First-principles data

compound, symmetry, functional, formation energy [eV/atom]
Hf2Ni2IrPt3, Cmmm, r2SCAN meta-GGA, -0.91
BeHF, P-4, r2SCAN meta-GGA, -1.75